Calculated properties

rubidium aluminate (RbAlO2) (space group Fd-3m) | G0W0 with the Bethe-Salpeter equation (from r2SCAN) | calculated G0W0+BSE optical gap 5.93 eV | lowest G₀W₀-BSE excitation energy at Q = 0 5.94 eV | calculated exciton binding energy included in the optical gap 0.69 eV
MgPH2Br (space group I212121) | G0W0 with the Bethe-Salpeter equation (from r2SCAN) | calculated G0W0+BSE optical gap 4.65 eV | lowest G₀W₀-BSE excitation energy at Q = 0 4.68 eV | calculated exciton binding energy included in the optical gap 1.26 eV
yttrium oxybromide (YOBr) (space group R-3m) | G0W0 with the Bethe-Salpeter equation (from r2SCAN) (remark: estimated for the indirect exciton, with the direct one at 5.74 eV) | calculated G0W0+BSE optical gap 5.48 eV
CsN3 (space group C2/m) | G0W0 with the Bethe-Salpeter equation (from r2SCAN) (remark: estimated for the indirect exciton, with the direct one at 4.69 eV) | calculated G0W0+BSE optical gap 4.51 eV
potassium hexachlorohafnate (K2HfCl6) (space group P21/c) | G0W0 with the Bethe-Salpeter equation (from r2SCAN) | calculated G0W0+BSE optical gap 5.27 eV | lowest G₀W₀-BSE excitation energy at Q = 0 5.28 eV | calculated exciton binding energy included in the optical gap 2.23 eV
Ba2HfO6Sn (space group P4/mmm) | G0W0 with the Bethe-Salpeter equation (from r2SCAN) | calculated G0W0+BSE optical gap 5.32 eV | lowest G₀W₀-BSE excitation energy at Q = 0 5.37 eV | calculated exciton binding energy included in the optical gap 0.30 eV
BBeLiO3 (space group P21) | G0W0 with the Bethe-Salpeter equation (from r2SCAN) (remark: estimated for the indirect exciton, with the direct one at 10.60 eV) | calculated G0W0+BSE optical gap 10.38 eV
B2BaO10S2 (space group P3221) | G0W0 with the Bethe-Salpeter equation (from r2SCAN) | calculated G0W0+BSE optical gap 8.44 eV | lowest G₀W₀-BSE excitation energy at Q = 0 8.44 eV | calculated exciton binding energy included in the optical gap 1.20 eV
double perovskite Ba2CaO6Te | G0W0 with the Bethe-Salpeter equation (from r2SCAN) | calculated G0W0+BSE optical gap 5.26 eV | lowest G₀W₀-BSE excitation energy at Q = 0 5.26 eV | calculated exciton binding energy included in the optical gap 0.70 eV
fergusonite yttrium niobate (space group C2/c) | G0W0 with the Bethe-Salpeter equation (from r2SCAN) (remark: estimated for the indirect exciton, with the direct one at 4.87 eV) | calculated G0W0+BSE optical gap 4.74 eV; vs experimental value: band gap 4.1 eV
Cs2SbBrCl4 (space group I4mm) | G0W0 with the Bethe-Salpeter equation (from r2SCAN) (remark: estimated for the indirect exciton, with the direct one at 3.96 eV) | calculated G0W0+BSE optical gap 3.66 eV
AgAl3S5 (space group P1) | G0W0 with the Bethe-Salpeter equation (from r2SCAN) (remark: estimated for the indirect exciton, with the direct one at 4.10 eV) | calculated G0W0+BSE optical gap 3.82 eV